We ran LAK on r²SCAN geometries on a hydroxyl's O at interstitial H (charge +1) in a-InGaO (In:Ga = 2:1) (remark: such values missed their lab check; a learned potential made the glass; some sites include a lasting rearrangement of the glass) and found that its size of the quadrupole coupling C_Q of ¹⁷O (mean over 33 sites) is 5.44 MHz, its size of the quadrupole coupling C_Q of ¹⁷O (lowest of 33 sites) is 3.25 MHz, its size of the quadrupole coupling C_Q of ¹⁷O (highest of 33 sites) is 7.70 MHz, its scatter (1σ) of the size of the quadrupole coupling C_Q of ¹⁷O (over 33 sites) is 1.15 MHz, its size of the quadrupole coupling C_Q of ¹⁷O (mean over the 7 sites where it's bonded to 2 In) is 6.61 MHz and its size of the quadrupole coupling C_Q of ¹⁷O (mean over the 4 sites where it's bonded to 2 In and 1 Ga) is 6.06 MHz.